1. gas-phase oxidative addition of GeH4 to RhCl(CO)2 to form RhH(GeH3)Cl(CO)2: transition-state theory with Eckart tunneling on CCSD(T)//ωB97X-D3(BJ) (remark: the same calculation in ωB97M-V missed its lab check on rates; in ωB97M-V at 300 °C it's limited by collisions, so only an upper bound; overstated, as the saddle lies below the reactants; may be far slower at low pressure; its basis overbinds saddles with such heavy atoms, so the barrier is probably too low) log₁₀ of the rate coefficient in cm³ molecule⁻¹ s⁻¹ at 100 °C in the high-pressure limit -9.5, log₁₀ of the rate coefficient in cm³ molecule⁻¹ s⁻¹ at 200 °C in the high-pressure limit -9.5, log₁₀ of the rate coefficient in cm³ molecule⁻¹ s⁻¹ at 300 °C in the high-pressure limit -9.4, log₁₀ of the rate coefficient in cm³ molecule⁻¹ s⁻¹ at 400 °C in the high-pressure limit -9.4
2. slab model of the tetragonal ZrO2 (101) surface (P42/nmc, free-standing, 6 cation layers), Nb/N codoped, 1 Nb for Zr and 1 N for O per 45 Å² cell, first cation layer, clean, hkl relative to a 3.6 Å × 3.6 Å × 5.2 Å cell: LDA on r2SCAN+rVV10 geometries (remark: the same calculation in r2SCAN+rVV10 missed its lab check) Nb segregation energy relative to the central layer of the film, negative for favorable segregation -0.275 eV per Nb
3. Pca2₁ HfO2 with 6.25% Mg on cation sites, compensated by vacancies on 3.12% of O sites, 0% biaxially strained (111) film, disorder represented by a single Hf30Mg2O62 SQS, concerted polarization flip via Pbcm as the oxygens pass between cations from one side of their plane to the other: DFT-r2SCAN (remark: the same calculation in r2SCAN+rVV10 missed its lab check; real films switch at far lower fields) forward intrinsic coercive field (maximum-slope estimate from the switching path) 22.5 MV/cm, intrinsic switching field from the maximum slope of the energy path, backward 18.3 MV/cm
4. homogeneous gas-phase protolytic reaction between Sn(CH3)2I2 and HI producing Sn(CH3)I3 and CH4: r2SCAN-D4//ωB97X-D3(BJ) heat of reaction ΔH at 298 K -118.1 kJ mol⁻¹
5. theta-aluminum oxide, Mg dopant on an Al site neighboring a Mg dopant on an Al site, charge 0, spin 1, on the Al site with 6 O at a mean 1.93 Å and the Al site with 6 O at a mean 1.93 Å, about Ci symmetry, nucleus: O with 3 Al at 1.77 to 1.88 Å, 2.61 Å from the atom with the most spin, mean of 2 alike: PBEsol on HSE06 geometries isotropic ¹⁷O hyperfine constant A_iso -3.50 MHz, anisotropic part b of the ¹⁷O hyperfine interaction (A∥ = a_iso + 2b) -5.45 MHz, ¹⁷O nuclear quadrupole coupling e²Qq/h 3.03 MHz, spin density integrated over the atom's Voronoi cell 0.068 electrons
6. C in Fd-3m, B on C's site next to interstitial C, charge 0, C1 but nearly Cs symmetry, local vibrational mode: the 2nd highest of 2, mainly a stretch of C-C: HSE06 at r2SCAN's lattice vibrational frequency in the harmonic approximation 1539 1/cm
7. aqueous cleavage of the Ti-N bond of Ti(OH)3-NHTi(OH)3 (a cluster model of the oxidised surface of a nitride of Ti) by acetic acid, pathway with the entering group first bound to the metal, at 1 M etchant with 3 more explicit waters: ωB97M-V/SMD//B3LYP-D4 (remark: this method missed its lab check; the change with temperature is unreliable; the metal has fewer neighbors than in many solids, so may react far more easily than its film; the metal may hold too few waters; ωB97M-V's barriers on metals are below measured ones; forms with a further bridge, which can be much lower, were left out) effective activation Gibbs energy at 80 °C (maximum rise above the lowest preceding minimum, reactants included) 26.8 kJ mol⁻¹, per-bond log10 TST rate (rate in s⁻¹) for 1 M etchant at T = 80 °C 8.9
8. Mg/Zr co-substituted AlN in the layered hexagonal phase, kept flat, with cation-site fractions of 16.7% and 16.7%, respectively, lattice-matched in plane to wurtzite (0001), biaxially strained by 0%, one SQS supercell (Al32Mg8Zr8N48): DFT-PBEsol (remark: not checked against measurements) ΔE relative to the wurtzite film 218.3 meV per formula unit
9. Ge(001)-2x1:H, reaction SnCl2(g) + H* → SnHCl2* (insertion in a surface bond) at a surface Sn atom next to Ge, 2.56 nm² supercell: HSE06-D3(BJ)//r2SCAN+rVV10 (remark: not checked against measurements) ΔE_ads before reaction (negative if bound) -0.99 eV, ΔE_rxn from the separated reactants to the product -1.04 eV
10. non-crystalline In-Zn oxide of metal composition In:Zn = 2:1, O atom (bonded to 2 In and 2 Zn; 3.66 Å from the defect) at interstitial H (charge -1; as H on metal; nearest metals Zn at 1.7 Å, In at 2.1 Å, In at 2.2 Å, In at 3.0 Å and In at 3.0 Å): DFT-r2SCAN (remark: such values missed their lab check; a learned potential made the glass; usually not the lowest form at this charge) ¹⁷O QCC (C_Q) -2.50 MHz, electric field gradient asymmetry parameter 0.45
11. hydroxylated hexagonal La2O3(0001), with 10.0 OH per nm², band of the O-H stretch of OH bonded to three La (the higher in wavenumber of 2 such; 3 modes per cell) at the reacting site before the step O-H* + MoO2Cl2 → O-MoO2Cl* + HCl, 1.2 nm² cell: DFT-PBEsol (remark: not checked against measurements; one of several forms of this termination) surface-normal component of the infrared intensity per cell 26 km/mol
12. the gas-phase dissociation Co(acac)(CO) → Co(acac) + CO, acac: acetylacetonato: B2GP-PLYP-D3(BJ)//ωB97X-D3(BJ) (remark: not checked against measurements; spin-contaminated; an electronic state is unsure) ΔE_diss(0 K) 2.67 eV
13. tantalum nitride in Fm-3m, self-supporting film (orientation (110), thickness 1.09 nm), number of atomic layers N = 7: DFT-r2SCAN (remark: magnetic here, unlike the bulk, perhaps spuriously) optimized spacing between layers 1 and 2, counted from the top surface 1.409 Å, optimized spacing between layers 2 and 3, counted from the top surface 1.583 Å, optimized spacing between layers 3 and 4, counted from the top surface 1.542 Å
14. zircon-type hafnium silicate, Co dopant on a Hf site, M_tot = 5 μ_B at q = 0, M_tot = 4 μ_B at q = -1: DFT-HSE06 (remark: such energies were too low in their lab check) vertical emission energy for recombination of a conduction band electron with the defect in charge state 0 5.09 eV, E_opt (vertical), electron photoionization to the conduction band from charge -1 7.20 eV, vertical excitation energy from the VBM to the defect level, initial charge state 0 2.16 eV
15. c-indium(III) oxide, Mo dopant on an In site neighboring a Ga dopant on an In site, charge +1, spin 1, on the In site with 6 O at a mean 2.18 Å and the In site with 6 O at a mean 2.19 Å, about C1 symmetry, nucleus: In with 6 O at 2.12 to 2.25 Å, 3.32 Å from the atom with the most spin: PBEsol on HSE06 geometries (remark: not a gapped ground state in this method; the isotropic part lacks core polarization) ¹¹⁵In isotropic hyperfine constant 196 MHz, ¹¹⁵In anisotropic HF coupling A_aniso (A∥ = A_iso + 2A_aniso) 1.91 MHz
16. Al:HfO2 in the antipolar Pbca phase, 12.5 cation% Al, with compensating V_O on 3.12% of O sites, polar-phase (111) in-plane lattice, ε∥ = 0%, this phase in its lowest-energy epitaxial orientation, single quasirandom Hf28Al4O62 supercell: DFT-r2SCAN (remark: not checked against measurements; a more distorted form of the stress-free polar phase is lower) relative energy with respect to the ferroelectric Pca2_1 film 17.1 meV per formula unit